Simulation summary

Task: estimate the r2SCAN+rVV10 result for cementite-type Cr3C(001) surface (11.2 Å thick).
Answer: mean density of states in a window of roughly ±0.2 eV centred on EF 0.721 states/eV per atom

Q: What does hybrid DFT (HSE06) give for a (100) film of Ta2Al3 (about 9 Å thick, with Cu for the outermost Al)?
A: The mean density of states in a window of roughly ±0.2 eV centred on EF is 0.305 states/eV per atom.

Task: estimate the DFT (r2SCAN) result for a (110) slab of RhNiAl2 intermetallic [Fm-3m] (12.4 Å thick).
Answer: mean density of states in a window of roughly ±0.2 eV centred on EF 0.489 states/eV per atom

Q: What does N12 give for the (11-20) surface of MgRh4Zn3 [R-3m] (6.4 Å film)?
A: The mean density of states in a window of roughly ±0.2 eV centred on EF is 0.936 states/eV per atom.

Task: estimate the BEEF-vdW result for ordered InP0.5Sb0.5(010) surface [P2_1/m] (11.0 Å thick).
Answer: mean density of states in a window of roughly ±0.2 eV centred on EF 0.419 states/eV per atom

Q: What does DFT-PBEsol give for the (110) surface of Co3Pt5 [P4/mmm] (5.7 Å film)?
A: The mean density of states in a window of roughly ±0.2 eV centred on EF is 1.487 states/eV per atom, the spin polarization ratio near the Fermi energy is -44.91 % and the largest local magnetic moment (spin contribution) is 2.092 μ_B.

Task: estimate the vdW-DF3-opt1 result for a (100) slab of RuRh4Pt4 intermetallic (thickness t ≈ 8 Å (ordered-cell indices), Pd substitution at the outermost Pt sites).
Answer: mean density of states in a window of roughly ±0.2 eV centred on EF 1.534 states/eV per atom

Q: What does DFT-PBEsol give for As1 Hf1 Sb1 Zr1(11-20) surface [P-6m2] (9.7 Å thick)?
A: The mean density of states in a window of roughly ±0.2 eV centred on EF is 0.530 states/eV per atom.

Q: What does DFT (r2SCAN) give for the (010) surface of Ga3NAsSb [Imm2] (7.8 Å film) (remark: doubtful: the k-mesh, or the interpolation on it, may be too coarse)?
A: The mean density of states in a window of roughly ±0.2 eV centred on EF is 0.141 states/eV per atom.

Task: estimate the DFT (LDA) result for a (100) slab of Ni2AgSn intermetallic [Ama2] (8.8 Å thick).
Answer: mean density of states in a window of roughly ±0.2 eV centred on EF 0.760 states/eV per atom

Q: What does DFT-PBEsol give for a (001) slab of Ge1 O2 (t ≈ 10 Å, outermost O atoms replaced with Se)?
A: The mean density of states in a window of roughly ±0.2 eV centred on EF is 0.078 states/eV per atom.

Q: What does DFT-PBEsol give for the palladium arsenide Pd4As [P-42_1c]?
A: The mean density of states in a window of roughly ±0.2 eV centred on EF is 0.579 states/eV per atom, the GH is 39.90 GPa, the VRH Young's modulus is 111.4 GPa, the second-order elastic constant C11 is 243.5 GPa, the second-order elastic constant C12 is 146.1 GPa and the second-order elastic constant C13 is 156.4 GPa.

Task: estimate the WC result for a (10-10) slab of Sc4AgIn2Ga intermetallic [R-3m] (4.2 Å thick).
Answer: mean density of states in a window of roughly ±0.2 eV centred on EF 1.169 states/eV per atom

Q: What does DFT (r2SCAN) give for a (10-10) slab of Ni7Cu2 intermetallic [P-62m] (5.9 Å thick)?
A: The mean density of states in a window of roughly ±0.2 eV centred on EF is 0.836 states/eV per atom, the spin polarization ratio near the Fermi energy is -64.59 % and the largest local magnetic moment (spin contribution) is 0.886 μ_B.

Task: estimate the DFT (r2SCAN) result for a (10-10) film of Zr3O (about 8 Å thick).
Answer: mean density of states in a window of roughly ±0.2 eV centred on EF 0.623 states/eV per atom

Q: What does WC give for a (110) slab of Au3Cu2 intermetallic [I4/mmm] (8.0 Å thick)?
A: The mean density of states in a window of roughly ±0.2 eV centred on EF is 0.300 states/eV per atom.

Task: estimate the DFT-PBEsol result for a (110) slab of HgTl intermetallic (t ≈ 11 Å, outermost Hg atoms replaced with Zn).
Answer: mean density of states in a window of roughly ±0.2 eV centred on EF 0.473 states/eV per atom

Task: estimate the DFT-PBEsol result for a (11-20) slab of lanthanum palladium copper oxide La2PdCuO6 (thickness t ≈ 8 Å).
Answer: mean density of states in a window of roughly ±0.2 eV centred on EF 0.323 states/eV per atom, spin polarization ratio near the Fermi energy 4.64 % and largest local magnetic moment (spin contribution) 0.087 μ_B

Q: What does DFT-PBEsol give for a (11-20) slab of CoNi5 intermetallic [P-6m2] (4.9 Å thick)?
A: The mean density of states in a window of roughly ±0.2 eV centred on EF is 1.713 states/eV per atom, the spin polarization ratio near the Fermi energy is -81.79 % and the largest local magnetic moment (spin contribution) is 1.950 μ_B.

Task: estimate the hybrid DFT (HSE06) result for a (110) film of NbPd2 (about 9 Å thick, with Ta for the outermost Nb).
Answer: mean density of states in a window of roughly ±0.2 eV centred on EF 0.506 states/eV per atom

Task: estimate the DFT (r2SCAN) result for a (11-20) film of Ir2CoAl (about 8 Å thick, with Ag for the outermost Al).
Answer: mean density of states in a window of roughly ±0.2 eV centred on EF 0.797 states/eV per atom, spin polarization ratio near the Fermi energy -6.64 % and largest local magnetic moment (spin contribution) 2.049 μ_B

Task: estimate the optB88-vdW result for a (010) slab of Sr2CaIr intermetallic [Pnma] (4.8 Å thick) (remark: doubtful).
Answer: mean density of states in a window of roughly ±0.2 eV centred on EF 0.566 states/eV per atom

Q: What does hybrid DFT (HSE06) give for IrCo [R-3m] (remark: doubtful: the cells may be in different spin or electronic states, so their differences needn't come from the stated change)?
A: The mean density of states in a window of roughly ±0.2 eV centred on EF is 0.675 states/eV per atom, the spin polarization ratio near the Fermi energy is -21.70 % and the largest local magnetic moment (spin contribution) is 2.159 μ_B.

Q: What does DFT (r2SCAN) give for a (001) slab of RuIr3Co intermetallic (thickness t ≈ 10 Å (ordered-cell indices), Cu substitution at the outermost Ir sites)?
A: The mean density of states in a window of roughly ±0.2 eV centred on EF is 1.103 states/eV per atom, the spin polarization ratio near the Fermi energy is -11.56 % and the largest local magnetic moment (spin contribution) is 1.952 μ_B.